Computed values

Compound & Space group & Theory & Result \\
\hline
Pd$_4$CuAg$_3$ & No. 139 & r2SCAN meta-GGA & distance between the nearest palladium and silver atoms 2.74 Å; distance between the nearest palladium and copper atoms 2.74 Å; closest Ag–Ag contact distance 2.79 Å \\
MgMnCu4Ga2 & P4/mmm & r2SCAN meta-GGA & reflectance at a wavelength of 450 nm 51 %; reflectance at a wavelength of 550 nm 49 %; reflectance at a wavelength of 633 nm 53 %; reflectance at a wavelength of 650 nm 54 % \\